β-Si3N4, B-O pair (B_Si–O_N), charge 0, Cs symmetry, atom: the defect's B, with 3 N as neighbours
functional: r2SCAN meta-GGA
on-site force constant (stiffest axis, with all other atoms held): 37.2 eV/Å²
on-site force constant (middle axis, with all other atoms held): 33.2 eV/Å²
on-site force constant (softest axis, with all other atoms held): 13.1 eV/Å²

monoclinic (P21/c) HfO2 with Sc on 6.25% of the cation sites and compensating vacancies on 1.56% of the O sites, clamped to the polar phase's (111) plane at -1% biaxial strain, in its own lowest orientation, one quasi-random Hf30Sc2O63 cell
functional: HSE06 on r²SCAN+rVV10 geometries
remark: not checked against measurements; the monoclinic phase is strongly distorted
theoretical band gap (counting any defect levels): 5.37 eV

amorphous Al2O3 surface bearing 7.2 OH groups per nm², reaction O-H* + HfI4 → O-HfI3* + HI, A = 1.11 nm², P = 10 Pa
functional: transition-state theory on optB88-vdW//r²SCAN+rVV10
remark: not checked against measurements; one patch of a glass that a learned potential made; other bonds change too; the slab has a lower form
Arrhenius activation energy of desorption of the gaseous product (250 °C): 0.46 eV
log10 of the rate constant of desorption of the gaseous product in s⁻¹ (250 °C): 10.7

a shorted capacitor of tetragonal (P4mm) KNbO3 (001) between Ru-ended RuAl(001) electrodes, 17 cation planes thick, ending in NbO2, CsCl-type RuAl strained to fit the film, abrupt single-domain model, at the interface that the polarization points away from
functional: r²SCAN+rVV10
remark: not checked against measurements; the electrode is strained by up to 5.8%
distance from the film's outermost cations to the electrode's first plane: 2.10 Å
buckling of the electrode's first plane: 0.00 Å
Bader charge of the nearer half of the electrode: 0.70 e/nm²
mean Bader charge of the film's outermost O: -1.17 e
greatest height of the film's O beyond its outermost cations: 0.02 Å

zinc blende Ge0.5Si0.5 (space group F-43m), Ba substituting for Ge
functional: r²SCAN with HSE06 band edges
remark: not converged with the cell's size
zero phonon line (electron capture at charge 0): 0.55 eV
relaxation energy (electron capture at charge 0): 0.14 eV
mean phonon energy (electron capture at charge 0): 24 meV
classical barrier to nonradiative capture (electron capture at charge 0): 0.32 eV
emission width at 300 K (electron capture at charge 0): 0.20 eV

gas-phase dissociation AlF3(CO)⁺ (in loosely held pieces) → AlF2(CO)⁺ + F
functional: ωB97M-V//ωB97X-D3(BJ)
remark: not checked against measurements; DFT may falsely share the charge between the ion's pieces
dissociation energy at 0 K: 1.37 eV

wurtzite AlN (space group P6_3mc), Be substituting for Al
functional: r²SCAN with HSE06 band edges + a polaron self-interaction correction
remark: this method missed its lab check on levels
zero phonon line (electron capture at charge 0): 4.32 eV
relaxation energy (electron capture at charge 0): 1.13 eV
mean phonon energy (electron capture at charge 0): 64 meV
lower bound on the Huang Rhys factor (electron capture at charge 0): 17.5
classical barrier to nonradiative capture (electron capture at charge 0): 2.25 eV
emission width at 300 K (electron capture at charge 0): 0.69 eV

amorphous In-Ga-Zn-O (In:Ga:Zn = 1:3:2), Ga atom (bonded to 4 O; 3.12 Å from the defect) at an O vacancy holding one H (charge -1; as H on metal; the missing O was bonded to 1 In and 2 Ga; nearest metals Ga at 1.8 Å, Ga at 2.0 Å, Ga at 2.8 Å, In at 3.0 Å and Zn at 3.3 Å)
functional: LAK on r²SCAN geometries
remark: such values missed their lab check; a learned potential made the glass; metals trap two of the electrons, and in HSE06 such forms are almost never as stable as charge +1; includes a lasting rearrangement of the glass
quadrupole coupling C_Q of ⁷¹Ga: 17.1 MHz

B2 RuGa, at the r2SCAN equilibrium geometry
functional: HSE06 + Boltzmann transport with a constant mean free path
remark: the same calculation in r2SCAN missed its lab check
apparent carrier density from the size of the mean Hall coefficient at 295 K: 3.59 ×10²² cm⁻³
Hall mobility at 295 K per nm of mean free path: 2.80 cm²/(V s)

titanium nitride Ti2N (space group P4_2/mnm), vacancy-assisted Ta migration, Ti sublattice, paired with V_Ti, rich limits at the elemental references or the onset of spontaneous vacancy formation, other compounds not considered
functional: optB86b-vdW on r²SCAN geometries
remark: the same calculation in r2SCAN missed its lab check; diffusion in real samples may be far faster
activation energy of diffusion with equilibrium vacancies (Ti-rich): 6.74 eV
activation energy of diffusion with equilibrium vacancies (N-rich): 4.57 eV

initially pristine α-quartz SiO2(0001) siloxane surface in which 3.5 oxygen atoms per nm² have each been exchanged for 2 Cl, 1.44 nm^2 surface supercell
functional: r²SCAN+rVV10
remark: a rebuilt layer, which a real surface needn't reach
number of broken back bonds in the cell: 2

AlMe3 adsorbed on bare Cu(110), coverage 0.93 per nm², intact
functional: vdW-DF2
remark: the same calculation in r2SCAN+rVV10 missed its lab check; counts from the monomer, though the vapour can be largely dimers
adsorption energy (negative if bound): -0.48 eV